Computed values

At the HSE06 hybrid DFT level, LiBa2RuO6 [Fm-3m] shows a DOS within ~0.4 eV of EF of 0.289 states/eV per atom, a spin polarization ratio near the Fermi energy of 98.85 % and a highest spin moment of any atom of 0.675 μB. According to vdW-DF3-opt1, a Pt substitutional on Pd in ZrPdAl5 [P4/mmm, No. 123] (1 out of 4) has a DOS within ~0.4 eV of EF of 0.390 states/eV per atom. At the r2SCAN meta-GGA level, SmAg2Si2 [Fmmm] shows a DOS within ~0.4 eV of EF of 0.841 states/eV per atom and a highest spin moment of any atom of 5.597 μB. At the r2SCAN meta-GGA level, La3Ag3Ga6Al2In [F222, No. 22] shows a DOS within ~0.4 eV of EF of 0.261 states/eV per atom and an energy of mixing ΔE_mix (reference states: LaAgGa2Al and LaAgGa2In, both in space group I-4m2) of 0.255 meV atom⁻¹. At the HISS level, a Bi substitutional on Si (next to 2 C) in ordered Sn0.5Si2Ge1.5C [Cm, No. 8] (1 out of 12) shows a DOS within ~0.4 eV of EF of 0.113 states/eV per atom. According to DFT (PBEsol), Fe substituting for Ir (site 3 of 3) in Zr2Ir3Ni3 [Pmmm] (8.33% Fe) has a DOS within ~0.4 eV of EF of 0.803 states/eV per atom, a spin polarization ratio near the Fermi energy of -7.52 %, a total spin magnetic moment of the cell of 3.406 μB and a highest spin moment of any atom of 2.237 μB. At the DFT (PBEsol) level, TaRh4 [I4/mmm, No. 139] shows a DOS within ~0.4 eV of EF of 1.095 states/eV per atom, a modulus of rigidity (Hill average) of 132.7 GPa, a modulus of elasticity (Hill average) of 342.8 GPa, a C11 of 481.0 GPa, a C12 of 130.4 GPa and a C13 of 200.9 GPa. According to HSEsol, Hf5Si3 [P-31m, No. 162] has a DOS within ~0.4 eV of EF of 0.353 states/eV per atom. At the TM level, Sn2SiGe2 [P1] (remark: doubtful: the average over energy may be far from the value at the Fermi level itself, and can even change the other way) shows a DOS within ~0.4 eV of EF of 0.097 states/eV per atom. According to r2SCAN+rVV10, a Mn substitutional on Mg in MgY3Zn4 [R-3m, No. 166] (1 out of 4) has a DOS within ~0.4 eV of EF of 0.577 states/eV per atom, a spin polarization ratio near the Fermi energy of -0.91 %, a total spin magnetic moment of the cell of 4.368 μB and a highest spin moment of any atom of 4.381 μB. At the HSE06 hybrid DFT level, BaPtGaSnGe [Aem2, No. 39] shows a DOS within ~0.4 eV of EF of 0.288 states/eV per atom. According to r2SCAN meta-GGA, an As substitutional on Si in V3C2Si [P6_3/mmc, No. 194] (1 out of 8) has a DOS within ~0.4 eV of EF of 0.676 states/eV per atom.